First-principles data

reduced-density amorphous InGaZnO4 (ρ = 5.24 g cm⁻³), Zn atom (with a share of the trapped electrons; neighbours O at 2.01, 2.02 and 2.03 Å; nearest metal Zn at 2.56 Å; 1.86 Å from the defect) at an O vacancy holding one H (charge -1; as H on metal; the missing O was bonded to 1 In and 2 Zn; nearest metals In at 1.7 Å, Zn at 1.8 Å, Zn at 1.9 Å, Zn at 2.5 Å and Zn at 3.2 Å) by r²SCAN ΔSCF (remark: not checked against measurements; a learned potential made the glass; metals trap two of the electrons, and in HSE06 such forms are almost never as stable as charge +1; without the cell's charged background, about 0.2 eV higher per unit of positive charge) -> Zn 2p core-level binding energy shift relative to the Zn average in the defect-free film 0.14 eV